r2SCAN+rVV10 run on CH8N4O4Te (#2), -1% biaxial strain in the (100) plane finished: hole mass (harmonic mean over directions) = 2.558 m_e, energy relative to the unstrained cell = -0.045 meV/atom, mean in-plane stress, positive in tension = -0.142 GPa